Computed values

Fm-3m Au(111) grown on Pm-3m CsBr(110) by r2SCAN+rVV10 (remark: this method failed a lab check: work of separation) => work of separation 0.454 J/m²
amorphous La0.9Y0.1O1.09N0.27 on top of 4H-SiC by dielectric-dependent PBE0 (remark: a learned potential made the glass) => calculated insulator gap 3.34 eV